r2SCAN predicts that the (100) surface of PbFCl-type CeOCl [P4/nmm] (4.0 Å film) has a net magnetic moment μ of 0.33 μB/atom. r2SCAN+rVV10 predicts that Ag3NO3Se [R3c] has a calculated maximum gap around the Fermi energy of 0.897 eV and a calculated E_LUMO − E_HOMO of 0.897 eV. HSE06 gives SrCu2Sn (11-20) [P63/mmc] (8.8 Å film) a density of electronic states g(E) within roughly 0.2 eV on either side of the Fermi level of 0.320 states/eV per atom. HSE06 predicts that Te substituting for I in La5Sn3I [P63/mcm] (1 in 4) has an energy of substitution of -0.69 eV.